TeAsCl (space group P3m1) / DFT (LDA) / atomic volume 25.1 Å^3/atom